We ran r2SCAN meta-GGA on Cu2Y3Zn4 (C2/m) and found that its width of hyperbolic range is 0.00 eV and its mean interband ε2 from 800 to 2500 nm is 34.

We ran r²SCAN+rVV10 on Ag4Br2S (P21/m) and found that its theoretical band gap is 0.97 eV.

We ran r2SCAN meta-GGA on Ir4Mg3Zr (Im-3m) and found that its absorption of a small sphere in water (400 to 700 nm) is 14 μm²/μm³ and its absorption of a small sphere in water (700 to 1350 nm) is 7.3 μm²/μm³.

We ran r²SCAN+U on B4Mo3O12Sr (P1) and found that its electrons per atom (filled shells, Mo 4d) is 3.9, its band centre from the valence band top (filled shells, Mo 4d) is -3.02 eV, its electrons per atom (filled shells, B 2p) is 1.0, its band centre from the valence band top (filled shells, B 2p) is -5.89 eV, its electrons per atom (filled shells, O 2p) is 5.0 and its band centre from the valence band top (filled shells, O 2p) is -4.33 eV.

When As2PS3Sc6 (C2/m) is calculated with r2SCAN meta-GGA, the plasma frequency is 4.41 eV, the rms Fermi velocity is 6.17 ×10⁵ m/s, the resistivity times mean free path is 16.3 ×10⁻¹⁶ Ω m², the lowest plasma frequency is 4.06 eV, the highest plasma frequency is 4.76 eV and the resistivity times mean free path along best axis is 14.4 ×10⁻¹⁶ Ω m².

We ran r2SCAN meta-GGA on RhP2 (Pnnm) and found that its field gradient Vzz (Rh) is 9.95 ×10²¹ V/m², its field gradient's asymmetry (Rh) is 0.61, its field gradient Vzz (P) is -5.29 ×10²¹ V/m² and its field gradient's asymmetry (P) is 0.42.

We ran r2SCAN meta-GGA on AuBaGaIn2 (I4mm) and found that its states at the Fermi level is 0.37 per eV per atom.

We ran r2SCAN meta-GGA on Ge2Ir2Th (P4/nmm) and found that its interband ε2 (0.5 eV) is 34, its interband ε2 (0.75 eV) is 22, its interband ε2 (1 eV) is 22, its interband ε2 (1.25 eV) is 23, its interband ε2 (1.5 eV) is 21 and its interband ε2 (2 eV) is 16.

We ran r²SCAN+rVV10 on Ba3Pt (Cmmm) and found that its mean Bader basin volume (Ba) is 51.5 Å³ and its mean Bader basin volume (Pt) is 45.7 Å³.

We ran r2SCAN meta-GGA on In13Mg11 (Cmmm) and found that its states at the Fermi level is 0.36 per eV per atom.

We ran r²SCAN+U on Cl5KLiPu (C2/c) and found that its mean Bader charge (K) is 0.89 e, its mean Bader charge (Li) is 0.91 e, its mean Bader charge (Pu) is 2.08 e and its mean Bader charge (Cl) is -0.77 e.

We ran r2SCAN meta-GGA on HfPt6Sn (P4/mmm) and found that its resistivity times mean free path along worst axis is 48.9 ×10⁻¹⁶ Ω m².

We ran r2SCAN meta-GGA on GaSc2Zn2 (P4/mbm) and found that its resistivity times mean free path along worst axis is 15.3 ×10⁻¹⁶ Ω m².

When La3Si4Zn4 (Immm) is calculated with r2SCAN meta-GGA, the interband ε2 (3 eV) is 17 and the interband ε2 (5 eV) is 8.0.

When Ge4Hf2Zn (Cmcm) is calculated with r2SCAN meta-GGA, the nearest neighbours (Ge–Ge) is 2.59 Å, the nearest neighbours (Zn–Ge) is 2.62 Å and the nearest neighbours (Hf–Ge) is 2.76 Å.

We ran r²SCAN+rVV10 on Bi2SnTe4 (R-3m) and found that its electron mass (in the ab plane) is 0.15 m_e and its electron mass (along c) is 0.65 m_e.

We ran r2SCAN meta-GGA on GeIrO4 (Cmmm) and found that its mean Bader basin volume (Ge) is 6.4 Å³, its mean Bader basin volume (Ir) is 11.7 Å³ and its mean Bader basin volume (O) is 10.6 Å³.

When AgMg7 (Fm-3m) is calculated with r2SCAN meta-GGA, the interband ε2 (0.5 eV) is 59, the interband ε2 (0.75 eV) is 75, the interband ε2 (1 eV) is 54, the interband ε2 (1.25 eV) is 28, the interband ε2 (1.5 eV) is 18 and the interband ε2 (2 eV) is 8.7.

When Ag4La3Pd2 (C2/m) is calculated with r2SCAN meta-GGA, the interband ε2 (3 eV) is 9.9 and the interband ε2 (5 eV) is 6.3.

We ran r2SCAN meta-GGA on Ni9SiTi2 (P4/mmm) and found that its mean Bader charge (Ti) is 1.46 e, its mean Bader charge (Ni) is -0.37 e and its mean Bader charge (Si) is 0.41 e.

We ran r²SCAN+rVV10 on MnRb2S3 (Cmce) and found that its volume is 29.3 Å³ per atom.

When CaCuSn2 (Cmcm) is calculated with r2SCAN meta-GGA, the absorption of a small sphere in water (400 to 700 nm) is 15 μm²/μm³ and the absorption of a small sphere in water (700 to 1350 nm) is 6.4 μm²/μm³.

When CaScPt2Zn (I-4m2) is calculated with r2SCAN meta-GGA, the field gradient Vzz (Ca) is 2.95 ×10²¹ V/m², the field gradient's asymmetry (Ca) is 0.00, the quadrupole coupling size (Ca) is 2.91 MHz, the highest NQR line (Ca) is 0.623 MHz, the field gradient Vzz (Sc) is 1.23 ×10²¹ V/m² and the field gradient's asymmetry (Sc) is 0.00.

We ran r2SCAN meta-GGA on silicon dioxide (SiO2) (R-3) and found that its gap slope with pressure is 164 meV/GPa, its theoretical gap slope with log volume is -1.11 eV, its theoretical least direct gap slope with log volume is -2.30 eV and its hydrostatic bulk modulus is 6.7 GPa. Experimentally, SiO2 (amorphous) has a bulk modulus of 38 GPa (293 K).